{"compound": "Rb2PtTe2", "space_group": "Immm", "system": "temperature: 300, bands: hse06, carriers: holes, doping: 19", "method": "AMSET (r2SCAN's bands fitted to HSE06's, with spin-orbit coupling)", "AMSET-calculated p-type mobility at 300 K along the axis with the second-highest mobility [cm²/Vs]": 8, "POP share of the total hole scattering rate at 300 K (pure crystal) [%]": 99, "Fröhlich scattering rate for holes in the pristine material at 300 K [per ps]": 155.9, "σ (p = 10¹⁹ cm⁻³, 300 K, AMSET) [S/cm]": 43, "Seebeck coefficient calculated with AMSET at 300 K and a hole concentration of 10¹⁹ cm⁻³ [μV K⁻¹]": 330}